Computed values

amorphous InGaZnO4, Ga atom (bonded to 4 O; 3.90 Å from the defect) at interstitial H (charge -1; as a hydroxyl; nearest metals Zn at 2.6 Å, Zn at 2.7 Å, In at 2.7 Å, In at 2.9 Å and Zn at 3.4 Å) by LAK on r2SCAN geometries (remark: such values missed their lab check; a learned potential made the glass; it may ionize in a larger cell; metals trap two of the electrons, and in HSE06 such forms are almost never as stable as charge +1) -> quadrupole coupling C_Q of ⁷¹Ga -12.1 MHz